Simulation summary

Task: estimate the PBEsol ΔSCF on r²SCAN+rVV10 geometries result for a surface Ru atom (bonded to 6 Al and 4 Ru, and to 2 C of the adsorbate; 0.1 Å above the adsorbate-free surface's top heavy atom; one of 2 alike) beside intact adsorbed benzotriazole on bare RuAl(110) surface (areal coverage of 1.00 per square nanometer) (remark: its lab check passed, but had no case like this; its calibration, in a metal, may not carry over).
Answer: core-level Ru 3d5/2 binding energy (from the Fermi level, calibrated to one measured line) 278.94 eV

Task: estimate the PBEsol ΔSCF on r²SCAN+rVV10 geometries result for a surface Ru atom (bonded to 9 Ru, and to C and Al of the adsorbate; 0.1 Å above the adsorbate-free surface's top heavy atom; one of 2 alike) beside intact adsorbed AlEt3 on bare Ru(0001) (coverage 0.99 per nm²) (remark: its lab check passed, but had no case like this; partly dissociated, with a bond stretched by over 18%).
Answer: core-level Ru 3d5/2 binding energy (from the Fermi level, calibrated to one measured line) 279.75 eV and core-level Ru 3d5/2 binding-energy shift (relative to the substrate's own line) -0.24 eV